DFT results

compound & symmetry & functional & worst-axis ρ0λ [×10⁻¹⁶ Ω m²] \\
\hline
Ba3CaZn2 & P4/mmm & DFT-r2SCAN & 52.4 \\